{"formula": "calcite-type gallium borate", "xc": "HSE06+D3", "computed Eg^dir [eV]": 6.41}